crystal  case  theory  remark  result
a free-standing (001) film of 6 cation layers cut from polar orthorhombic (Pca21) ZrO2  polar axis c, 1×2 cell, with 2 × (OH⁻ added on the positive face and H⁺ added on the negative face), doped with 1 Mg for Zr and 1 O vacancy per 53 Å² cell, dopants in the middle layers  r2SCAN on r2SCAN+rVV10 geometries  not checked against measurements; the doped film is only metastable; includes a rearrangement of a face; sensitive to the arrangement of H; its sign can depend on which middle layer the dopants took  change in vacuum-level discontinuity on dopant incorporation (surface with positive polarization charge minus surface with negative polarization charge) -1.38 eV
isolated slab with 6 metal-atom layers built from bulk ferroelectric Pca21 Hf0.5Zr0.5O2 in the (001) orientation  polarization parallel to c, Hf and Zr on alternate planes, 1×2 cell, 2 × (OH⁻ added at the polarization's positive face, H⁺ added at its negative face), 1 Be substituting Hf and 1 O vacancy per 53 Å² cell, dopants in the outermost cation layer at the polarization's positive face  r2SCAN+rVV10  not checked against measurements; includes a lasting rearrangement of the host; sensitive to the arrangement of H  change in vacuum-level discontinuity on dopant incorporation (surface with positive polarization charge minus surface with negative polarization charge) 0.17 eV
substrate-free ZrO2 film 6 cation layers thick, cut parallel to the (101) plane of the tetragonal P42/nmc crystal  indexed on a 3.6 × 3.6 × 5.2 Å cell, with 2 H2O taken up on each face, doped with 1 Al for Zr and 1 interstitial H per 45 Å² cell, dopants in the second cation layer  LDA on r2SCAN+rVV10 geometries  not checked against measurements; sensitive to the arrangement of H  ΔE_vac(doped) − ΔE_vac(undoped) with ΔE_vac taken as dopant-side face minus far face -0.12 eV